Computed values

When the (010) facet of monoclinic Cd5HgS6 in Cm (t_film = 12.6 Å) is calculated with DFT-r2SCAN, the specific surface energy is 0.45 J m-2.

We ran MACE-MPA-0 (machine-learned potential) on the (100) surface of α-CdSO4 in Pmn21 (6.6 Å film) and found that its specific surface energy is 0.36 J m-2.

In the lab, Y2O3 (cubic, Ia-3) shows a mean surface energy of 1.66 J/m² (surface enthalpy). We ran DFT-PBE on the (11-20) facet of hexagonal Y2O3 in P-3m1 (t_film = 7.3 Å) and found that its specific surface energy is 1.34 J m-2.

When the (11-20) surface of PbSn in R-3m (6.8 Å film) is calculated with DFT-PBE (remark: doubtful: it includes the strain energy of another functional's geometry), the specific surface energy is 0.29 J m-2.

When the (010) facet of monoclinic TiWAl6 in C2/m (t_film = 3.8 Å) is calculated with MACE-MPA-0 (machine-learned potential), the specific surface energy is 1.87 J m-2.

When the (100) facet of alpha-cristobalite-like CO2 (t_film = 4.1 Å) is calculated with DFT (LDA) (remark: doubtful: it includes the strain energy of another functional's geometry), the specific surface energy is -0.11 J m-2.

When the (10-10) facet of wurtzite CdTe in P63mc (t_film = 16.2 Å) is calculated with PET-OMAD-S+D3(BJ) (machine-learned potential), the specific surface energy is 0.44 J m-2.

We ran PET-OMat-S (machine-learned potential) on the (0001) facet of hexagonal LaCl3 (t_film = 8.6 Å) and found that its specific surface energy is 0.27 J m-2.

When the (110) facet of cubic CdS in F-43m (t_film = 16.7 Å) is calculated with DFT-r2SCAN (remark: doubtful: it includes the strain energy of another functional's geometry), the specific surface energy is 0.46 J m-2.

We ran LDA (VWN) on the (11-20) facet of hexagonal LiPd in P-6m2 (t_film = 9.6 Å) (remark: doubtful: it includes the strain energy of another functional's geometry) and found that its specific surface energy is 1.50 J m-2.

When the (010) facet of orthorhombic Zr2NiZnGe2 in Immm (t_film = 3.8 Å) is calculated with SevenNet-l3i5 (machine-learned potential), the specific surface energy is 1.54 J m-2.

We ran rev-vdW-DF2 on the (100) facet of tetragonal YRh2Ge2 in I4/mmm (t_film = 8.2 Å) (remark: doubtful: it includes the strain energy of another functional's geometry) and found that its specific surface energy is 1.76 J m-2.

We ran PET-OMat-S (machine-learned potential) on the (100) facet of tetragonal SrAgNiAs2 in I-4m2 (t_film = 4.3 Å) and found that its specific surface energy is 0.56 J m-2.

We ran DFT-PBE on the (001) facet of monoclinic ScGaO3 in C2/m (t_film = 5.9 Å) and found that its specific surface energy is 1.13 J m-2.

When the (110) facet of monoclinic Ni3Sn4 in C2/m (t_film = 11.6 Å) is calculated with SevenNet-l3i5 (machine-learned potential), the specific surface energy is 0.83 J m-2.

We ran rSCAN on the (100) facet of orthorhombic ZnGeN2 in Pna21 (t_film = 8.2 Å) (remark: doubtful: it includes the strain energy of another functional's geometry) and found that its specific surface energy is 1.85 J m-2.

When the (10-10) facet of ε-TaN in P-62m (t_film = 10.6 Å) is calculated with DFT-PBE, the specific surface energy is 3.28 J m-2.

When the (010) facet of orthorhombic Ta2O5 in Cmmm (t_film = 19.5 Å) is calculated with SevenNet-l3i5 (machine-learned potential), the specific surface energy is 0.66 J m-2.

When the (100) surface of SbVO4 in I-4m2 (3.9 Å film) is calculated with DFT-PBEsol, the specific surface energy is -0.25 J m-2.

When the (100) facet of monoclinic CoNiGeSi in P21 (t_film = 13.5 Å) is calculated with PET-OMat-S (machine-learned potential), the specific surface energy is 0.83 J m-2.

When the (11-20) surface of PdAu in R-3m (10.1 Å film) is calculated with PET-MAD-S 1.6 (machine-learned potential), the specific surface energy is 1.44 J m-2.

We ran PET-OMAD-S (machine-learned potential) on the (001) facet of monoclinic AuIn2Sb2 in P2/c (t_film = 5.7 Å) and found that its specific surface energy is 0.35 J m-2.

We ran MACE-MPA-0 (machine-learned potential) on the (010) facet of orthorhombic Cd2MnS3 in Imm2 (t_film = 12.1 Å) and found that its specific surface energy is 0.36 J m-2.

When the (010) facet of monoclinic In2AlPAs2 in Cm (t_film = 6.3 Å) is calculated with DFT (LDA) (remark: doubtful: it includes the strain energy of another functional's geometry), the specific surface energy is 0.80 J m-2.

When Pd (fcc, Fm-3m) is measured, the mean surface energy is 2.1 J/m². We ran DFT-PBEsol on the (001) surface of Pd in Fm-3m (3.9 Å film) and found that its specific surface energy is 1.92 J m-2.

When the (001) surface of Cu2Sb-type MnAlGe in P4/nmm (17.5 Å film) is calculated with DFT (LDA) (remark: doubtful: it includes the strain energy of another functional's geometry), the specific surface energy is 1.69 J m-2.

We ran SCAN on the (100) facet of tetragonal Ge2Si5C in I-4 (t_film = 5.3 Å) (remark: doubtful: it includes the strain energy of another functional's geometry) and found that its specific surface energy is 1.30 J m-2.

We ran DFT-PBEsol on the (11-20) surface of B4N3P in P3m1 (4.0 Å film) and found that its specific surface energy is 1.10 J m-2.

When the (11-20) facet of trigonal CdHgTe2 in P3m1 (t_film = 6.9 Å) is calculated with DFT (LDA) (remark: doubtful: it includes the strain energy of another functional's geometry), the specific surface energy is 0.29 J m-2.

We ran DFT-PBE on the (11-20) facet of rhombohedral CoNiSi4 in R-3m (t_film = 7.6 Å) and found that its specific surface energy is 1.48 J m-2.

When the (001) facet of Ruddlesden-Popper Ba2SnO4 (t_film = 19.9 Å) is calculated with MACE-MPA-0 (machine-learned potential), the specific surface energy is 0.52 J m-2.

When the (001) facet of rocksalt YS in Fm-3m (t_film = 8.3 Å) is calculated with LDA (VWN) (remark: doubtful: it includes the strain energy of another functional's geometry), the specific surface energy is 0.80 J m-2.